Calculated properties

Formula  Space group  System  Functional  Result
tetragonal Y2Pd3CuGa4  #115  neutral Y monovacancy, 30-site supercell  SOGGA  electronic DOS in a window of about ±0.4 eV centered on the Fermi energy 0.562 states/eV per atom
monoclinic CoI3  #12  -  r²SCAN+rVV10  cell length a 6.644 Å; unit-cell parameter b 11.51 Å; unit-cell parameter c 6.788 Å
Mn4CoCu7Al4  P-43m  -  r2SCAN meta-GGA  electronic DOS in a window of about ±0.4 eV centered on the Fermi energy 0.364 states/eV per atom; DOS spin polarization near EF -15.24 %; maximum local spin moment 3.679 μB
rhombohedral K2TlGaF6  #148  Br substitutional on F, on 1 of 18 sublattice sites  DFT-LDA  computed largest spacing between adjacent energy levels near the Fermi level 4.251 eV; computed energy of the lowest unoccupied state relative to the highest occupied state 4.251 eV
trigonal Cd2Zn4S3Se3  #156  neutral interstitial S, 48-atom supercell, elemental reference states  PET-MAD-S 1.6+D3(BJ) (machine-learned potential)  formation energy E_f 1.46 eV
monoclinic SrLaCuSe3 (010)  #11  10.3 Å thin film  optB88-vdW  computed Eg 1.18 eV
Zr3AlC2 MAX phase  #194  Sr substitutional on Zr (6-fold site), on 1 of 18 sublattice sites  HSE06 hybrid DFT  electronic DOS in a window of about ±0.4 eV centered on the Fermi energy 0.237 states/eV per atom
tetragonal HfW4O12  #139  Nb substitutional on W, on 1 of 16 sublattice sites  r2SCAN meta-GGA  cell length a 7.611 Å; unit-cell parameter c 7.289 Å; mean distance between the dopant and its 6 nearest neighbours 1.983 Å; atomic volume change ΔΩ/Ω0 0.239 %